Simulation summary

Formula & Symmetry & Method & Plasma frequency ωp of the free electrons [eV] \\
\hline
SiB₆ & R3̄m & r2SCAN, from the optical spectrum & 3.12 \\